First-principles data

We ran DFT-r2SCAN on trigonal Cd4 S1 Se2 Te1 in P3m1, no. 156 and found that its E_form is -0.70 eV/atom.

We ran DFT-r2SCAN on tetragonal RhCo₅ intermetallic in P4/mmm, no. 123 (lattice fixed to that of RhCu₅) and found that its mean nearest-neighbor separation is 2.521 angstrom and its average distance from the Co site to its 12 nearest neighbors is 2.554 angstrom.